Computed values

Q: What does r2SCAN+rVV10 give for LaRuSi (P4/nmm)?
A: The density is 6.98 g/cc, the ΔE vs. competing phases is -29 meV/atom, the cohesion energy is 6.08 eV per atom and the electronic DOS g(EF) is 0.73 per eV per atom.

Q: What does r2SCAN+rVV10 give for L11 NiCu (R-3m)?
A: The cell volume per atom is 10.8 Å³/atom.

Q: What does DFT-r2SCAN give for tetragonal HfZr4N4 (I4/m, #87)?
A: The density is 8.29 g/cc, the ΔE vs. competing phases is 27 meV/atom, the cohesion energy is 7.11 eV per atom and the electronic DOS g(EF) is 0.45 per eV per atom.

Task: estimate the DFT-r2SCAN result for CaLaBi (I4/mmm) (elements: Bi and Ca).
Answer: energy cost of the most favourable interchange of one bismuth atom and one calcium atom 3.34 eV